Calculated properties

## NaCmF4 (P3)
DFT-r2SCAN results
Cm 6d electron count per atom (filled states): 0.9
occupied Cm 6d band center relative to the VBM: -4.08 eV
Cm 5f electron count per atom (filled states): 7.1
occupied Cm 5f band center relative to the VBM: -0.19 eV
F 2p PDOS per atom integrated over occupied states: 5.6
occupied F 2p band center relative to the valence band maximum: -3.25 eV

## AgGa3Sn (P2_1/m)
DFT-r2SCAN results
volume-normalised absorption cross-section of a small spherical particle in water over 400–700 nm: 7.9 μm²/μm³
volume-normalised absorption cross-section of a small spherical particle in water over 700–1350 nm: 2.1 μm²/μm³

## Sc4Au5In (P4/mmm)
DFT-r2SCAN results
average QTAIM atomic volume of Sc: 10.9 Å3
average QTAIM atomic volume of Au: 26.5 Å3
average QTAIM atomic volume of In: 19.5 Å3

## Rb4SiO4 (C2/c)
DFT-r2SCAN results
formation enthalpy: -2.15 eV atom⁻¹

## ordered LaNi2As0.5P1.5 (P-4m2)
DFT-r2SCAN results
La 5d PDOS per atom integrated over occupied states: 2.4
La 4f PDOS per atom integrated over occupied states: 0.2
La 4f-band center vs. EF (occupied states): -2.15 eV
Ni 3d PDOS per atom integrated over occupied states: 8.9
Ni 3d-band center vs. EF (occupied states): -2.21 eV
As 4s PDOS per atom integrated over occupied states: 1.5

## TlHgMnCl5 (C2/c)
r2SCAN+U+rVV10 shifted to the HSE06 gap results
long-wavelength refractive index: 1.93
electronic dielectric constant: 3.72
589 nm refractive index: 1.99
birefringence in the long-wavelength limit: 0.049
birefringence at a wavelength of 589 nm: 0.057
Abbe no.: 18

## Pb4(CO3)Cl6·H2O (P2_1/m)
r2SCAN+rVV10 results
m*_DOS (electrons): 0.89 m_e
Nc at room temperature: 2.1e+19 cm⁻³
energy offset of the second conduction band from the first: 0.00 eV
mh: 2.3 m_e
hole density-of-states effective mass: 2.2 m_e
effective DOS Nv (T = 300 K): 8.2e+19 cm⁻³

## A-site-ordered BaLaMn2O6
r2SCAN+U results
elastic tensor component C11: 289 GPa
elastic tensor component C12: 118 GPa
elastic tensor component C13: 115 GPa
elastic tensor component C33: 295 GPa
elastic tensor component C44: 116 GPa
elastic tensor component C66: 119 GPa